Simulation summary

At the GGA-PBEsol level, neutral Ag on the Ta site in AgTaO3 (space group R-3c) (periodic cell with 40 atoms) shows an average displacement of first-nearest-neighbor atoms away from the defect site of 0.092 Å and a maximum host-atom displacement of 0.181 Å.

At the PW91 level, a neutral W-on-Mo antisite in WMoO6 (space group P4mm) (32-atom cell, from the pure elements) shows an E_f of -0.96 eV.

At the r2SCAN meta-GGA level, a (11-20)-oriented surface of Pb3C2Ge (space group P3m1) (5.9 Å thick film) shows a calculated Eg of 0.48 eV.

When bulk PbO (α, P4/nmm) is measured, the band gap is 1.96 eV (direct). According to HSE06@PBE, a sheet of α-PbO (space group P4/nmm) (2 layers) has a calculated Eg of 2.86 eV.